Relaxed structures from a DFT study of a free-standing 1.02 nm diameter [100] nanowire of TiSi (Pnma); 36 atoms per repeat

They can include metastable forms, forms that only their symmetry keeps from distorting, and reference structures, such as a clean host or a free molecule. Many lattices were held, and may come from another functional.

A wire (18 Si and 18 Ti atoms), relaxed in PBEsol:
36
Lattice="6.5106 0 0 0 20.7 0 0 -10.35 17.9267" pbc="T F F"
Si 2.876 3.304 4.801
Ti 1.338 5.175 4.78
Si 2.876 7.046 4.801
Si 6.41 3.316 5.69
Si 6.41 7.034 5.69
Ti 4.447 5.175 5.771
Ti 4.413 1.881 6.078
Ti 4.413 8.469 6.078
Si 0.16 1.489 7.165
Ti 2.072 3.362 7.214
Si 0.274 5.175 7.171
Ti 2.072 6.988 7.214
Si 0.16 8.861 7.165
Si 3.559 5.175 8.16
Ti 5.358 3.4 8.311
Ti 5.358 6.95 8.311
Si 3.541 1.454 8.424
Si 3.541 8.896 8.424
Ti 1.176 1.739 9.541
Ti 1.176 8.611 9.541
Si 3.028 3.406 9.634
Ti 1.214 5.175 9.586
Si 3.028 6.944 9.634
Si 6.279 3.444 10.674
Si 6.279 6.906 10.674
Ti 4.421 5.175 10.814
Ti 4.418 1.84 10.898
Ti 4.418 8.51 10.898
Si 0.257 1.561 12.022
Ti 2.155 3.388 11.965
Ti 2.155 6.962 11.965
Si 0.257 8.789 12.022
Si 0.346 5.175 12.305
Ti 5.135 3.419 12.979
Ti 5.135 6.931 12.979
Si 3.389 5.175 13.303

A wire (18 Si and 18 Ti atoms), relaxed in r2SCAN:
36
Lattice="6.5106 0 0 0 20.7 0 0 -10.35 17.9267" pbc="T F F"
Si 2.881 3.291 4.768
Ti 1.343 5.175 4.754
Si 2.881 7.059 4.768
Si 6.418 3.308 5.683
Si 6.418 7.042 5.683
Ti 4.453 5.175 5.75
Ti 4.413 1.86 6.058
Ti 4.413 8.49 6.058
Si 0.164 1.473 7.135
Si 0.164 8.877 7.135
Ti 2.078 3.35 7.201
Si 0.276 5.175 7.154
Ti 2.078 7 7.201
Si 3.56 5.175 8.171
Ti 5.366 3.387 8.314
Ti 5.366 6.963 8.314
Si 3.536 1.438 8.426
Si 3.536 8.912 8.426
Ti 1.163 1.719 9.532
Ti 1.163 8.631 9.532
Si 3.026 3.394 9.637
Ti 1.209 5.175 9.592
Si 3.026 6.956 9.637
Si 6.277 3.429 10.695
Si 6.277 6.921 10.695
Ti 4.417 5.175 10.826
Ti 4.409 1.816 10.905
Ti 4.409 8.534 10.905
Si 0.252 1.534 12.032
Ti 2.153 3.377 11.989
Ti 2.153 6.973 11.989
Si 0.252 8.816 12.032
Si 0.334 5.175 12.304
Ti 5.139 3.404 13.015
Ti 5.139 6.947 13.015
Si 3.404 5.175 13.345

A wire (18 Si and 18 Ti atoms, net moment 1.7 μB), relaxed in r2SCAN:
36
Lattice="6.5106 0 0 0 20.7 0 0 -10.35 17.9267" pbc="T F F"
Si 2.883 3.29 4.766
Ti 1.345 5.175 4.759
Si 2.883 7.06 4.766
Si 6.421 3.311 5.683
Si 6.421 7.039 5.683
Ti 4.456 5.175 5.754
Ti 4.411 1.855 6.053
Ti 4.411 8.495 6.053
Si 0.164 1.469 7.142
Si 0.164 8.881 7.142
Ti 2.085 3.348 7.196
Si 0.275 5.175 7.158
Ti 2.085 7.002 7.196
Si 3.558 5.175 8.178
Ti 5.36 3.388 8.309
Ti 5.36 6.962 8.309
Si 3.536 1.436 8.429
Si 3.536 8.913 8.429
Ti 1.164 1.718 9.529
Ti 1.164 8.632 9.53
Si 3.024 3.395 9.637
Ti 1.203 5.175 9.589
Si 3.024 6.955 9.637
Si 6.276 3.429 10.693
Si 6.276 6.921 10.693
Ti 4.415 5.175 10.834
Ti 4.412 1.817 10.903
Ti 4.412 8.533 10.903
Si 0.251 1.531 12.026
Ti 2.153 3.377 11.989
Ti 2.153 6.973 11.989
Si 0.251 8.819 12.026
Si 0.336 5.175 12.302
Ti 5.141 3.406 13.023
Ti 5.141 6.944 13.023
Si 3.392 5.175 13.35
